Computed values

When an O atom (bonded to 2 In and 1 Ga; 3.51 Å from the defect) at an O vacancy (charge 0; the missing O was bonded to 2 In and 2 Zn; nearest metals Zn at 1.7 Å, In at 1.9 Å, In at 2.1 Å, Zn at 2.6 Å and Zn at 3.2 Å) in melt-quenched amorphous InGaZnO4 (quench rate 270 K/ps) is calculated with r²SCAN (remark: such values missed their lab check; a learned potential made the glass), the ¹⁷O quadrupole coupling constant (C_Q) is 5.07 MHz and the η (EFG) is 0.24.